Computed values

When B5N3P2 (Cm) is calculated with HISS+SOC, the computed E_gap is 0.00 eV.
We ran RS-DDH+SOC on Rb2BiSbO4 (C2) (+3% uniaxial strain along [100]) and found that its computed E_gap is 3.81 eV.
We ran HSE on chalcopyrite ZnGeAs2 (I-42d) (biaxially strained by +1.2% in the (001) plane) and found that its computed E_gap is 0.85 eV. Measurements on unstrained ZnGeAs2 (chalcopyrite, I-42d) find a band gap of 1.15 eV (at Γ).
When Ca4PCl5 (C2/m) (fixed Ca4PBr5 cell) is calculated with optB88-vdW, the computed E_gap is 2.10 eV.
We ran HSE on La5AuS8 (I-4) and found that its computed E_gap is 1.79 eV.
When PdTl2F6 (Fm-3m) (-1.5% uniaxial deformation along [110]) is calculated with HSE, the computed E_gap is 3.03 eV.
When MgTiCu2 (Fm-3m) is calculated with GGA-PBEsol, the computed E_gap is 0.00 eV.
When AgGa2AsTe2 (I-4m2) is calculated with HSE, the computed E_gap is 0.65 eV.